Computed values

KNaBr2 (space group P4/mmm)
functional: PET-OMAD-S (machine-learned potential)
energy relative to the composition-weighted average of NaBr and KBr in their Fm-3m forms: 34.80 meV/atom